Ge: the Ge(001) surface with 1 Cl, 1 Ge, 1 S and 2 H added, structure d47fb9
functional: r2SCAN meta-GGA
energy from the start: -2.98 eV